DFT results

Σ5(210) W GB with two segregated B atoms
functional: GGA-PBE
interfacial energy of the grain boundary: -2.88 J/m2
embrittling potency ΔE<sub>emb</sub>: -0.437 eV per solute
energy of segregation of the least tightly bound solute: -3.28 eV
grain boundary excess volume per unit area: 0.647 Å

Nb Σ3(112) GB + 2 C
functional: GGA-PBE
interfacial energy of the grain boundary: -0.398 J/m2
solute segregation energy: -0.501 eV per solute
embrittling potency ΔE<sub>emb</sub>: -0.281 eV per solute
energy of segregation of the least tightly bound solute: -0.643 eV